DFT results

C14H12Co3N2O12 (P-1, #2) | r²SCAN+rVV10 | mean N on-site force constant: 632 N/m | mean H on-site force constant: 249 N/m | mean Co on-site force constant: 179 N/m | mean C on-site force constant: 809 N/m | mean O on-site force constant: 431 N/m